Simulation summary

PET-OMAD-S+D3(BJ) (machine-learned potential) run on AlB3N2P2 in Pmm2 finished: heat of formation = -0.20 eV atom⁻¹
GGA-PBEsol run on B2 CoAl in Pm-3m, +4.5% uniaxial strain along [111] finished: atomic volume = 11.6 Å3/atom
HSE06@PBE run on SrZrO3 (strontium zirconium trioxide) in Imma finished: computed band-gap energy = 5.52 eV
GGA-PBE run on Cs3FBr2 in P-6m2 finished: computed direct gap Eg,dir = 4.230 eV
PBE+U run on CuNiF3 in R-3c finished: total magnetic moment per atom = 0.00 μB per atom
r²SCAN run on ordered Hf0.25Zr0.75O2 in Amm2 (remark: doubtful) finished: directionally averaged hole effective mass (harmonic mean) = 1.554 m₀
r²SCAN run on MnTe in P63/mmc, at 4 GPa (remark: doubtful) finished: average DOS within approximately ±0.2 eV of the Fermi level = 0.174 states/eV per atom
r²SCAN run on WS3 in Pm-3m, +1.5% biaxial strain in the (001) plane finished: mean in-plane stress σ∥ (positive = tensile) = 3.311 GPa
r²SCAN run on ordered Sn0.5Ge0.25Si0.25 in P-4m2, [110] axis strained uniaxially by +0.5% finished: average transverse strain = -0.145 %
GGA-PBE run on SrMg2N2 in P-3m1, (0001) in-plane biaxial strain of -1.2% finished: atomic volume = 14.4 Å3/atom
PET-MAD-S 1.6+D3(BJ) (machine-learned potential) run on MgZnPF in P-6m2 finished: C11 = 91.67 GPa, C12 = 108.0 GPa, C13 = 31.03 GPa, C33 = 171.4 GPa, C44 = 30.06 GPa
rev-vdW-DF2 run on WOSe in P-6m2, [0001] axis strained uniaxially by -4.5% (remark: without LO-TO splitting) finished: highest Γ-point phonon frequency = 674 cm-1
GGA-PBEsol run on InAlNSb in P3m1 finished: heat of formation = -0.01 eV atom⁻¹
HSE06@PBE run on YGaP2 in P-4m2 finished: computed direct gap Eg,dir = 1.357 eV
EAM (force field) run on NiAl2 in P-3m1, -1.6% uniaxial strain along [0001] finished: strain energy = 2.315 meV/atom, uniaxial normal stress (compression negative) = -3.495 GPa
LDA+U run on Ca2CuO2Cl2 (CCOC) in I4/mmm finished: average DOS within approximately ±0.2 eV of the Fermi level = 0.114 states/eV per atom